First-principles data

formula, space group, functional, result, measured
LiBiB2O5, C2/c, DFT (r2SCAN), calculated minimum direct band gap 4.11 eV; calculated electronic band gap E_g with SOC included 3.55 eV, -
Cs2Rb2KCuSb2, R-3m, hybrid DFT (HSE06), calculated minimum direct band gap 1.67 eV; calculated electronic band gap E_g with SOC included 1.50 eV; calculated E_g^dir (with SOC) 1.52 eV, -
BaHgSbH, #156, hybrid DFT (HSE06), calculated minimum direct band gap 0.53 eV; calculated electronic band gap E_g with SOC included 0.30 eV; calculated E_g^dir (with SOC) 0.30 eV, -
orthorhombic PdSe2, Pbca, hybrid DFT (HSE06), calculated minimum direct band gap 1.24 eV; calculated electronic band gap E_g with SOC included 0.56 eV; calculated E_g^dir (with SOC) 1.24 eV, "band gap = 0.4 eV (orthorhombic, polycrystal, thermal gap, p-type)"
C₇H₈N₂, #82, hybrid DFT (HSE06), calculated minimum direct band gap 4.63 eV; calculated electronic band gap E_g with SOC included 4.62 eV, -
ordered Cs₁.₅K₀.₅HgH₄, #164, DFT (r2SCAN), calculated minimum direct band gap 3.69 eV; calculated electronic band gap E_g with SOC included 3.66 eV, -
ZrSeS, #31, hybrid DFT (HSE06), calculated minimum direct band gap 1.46 eV; calculated electronic band gap E_g with SOC included 1.29 eV, "ZrSeS (P-3m1): band gap = 1.46 eV (single crystal, n-type, approximate)"
Li₂Y₂PaS₆, #12, hybrid DFT (HSE06), calculated minimum direct band gap 1.74 eV, -
MnAlF5, C2/c, hybrid DFT (HSE06), calculated minimum direct band gap 6.20 eV, -
SrCu3Hf4O12, Im-3, DFT (r2SCAN), calculated minimum direct band gap 1.67 eV; calculated electronic band gap E_g with SOC included 1.60 eV, -
Sr₂YAgS₄, #10, hybrid DFT (HSE06), calculated minimum direct band gap 2.43 eV; calculated electronic band gap E_g with SOC included 1.89 eV, -
Cs₂NaWCl₆, #225, hybrid DFT (HSE06), calculated minimum direct band gap 3.32 eV, -
Sr6TeSe2S3, C2/m, hybrid DFT (HSE06), calculated minimum direct band gap 2.80 eV; calculated electronic band gap E_g with SOC included 2.58 eV; calculated E_g^dir (with SOC) 2.69 eV, -
Eu3IrO7, Cmcm, hybrid DFT (HSE06), calculated minimum direct band gap 1.18 eV, -
Na₃ThBr₇, #8, r²SCAN+rVV10, calculated minimum direct band gap 3.97 eV; calculated electronic band gap E_g with SOC included 3.80 eV, -
Tl2Zr(PO4)2, P-3, hybrid DFT (HSE06), calculated minimum direct band gap 5.30 eV; calculated electronic band gap E_g with SOC included 5.08 eV; calculated E_g^dir (with SOC) 5.12 eV, -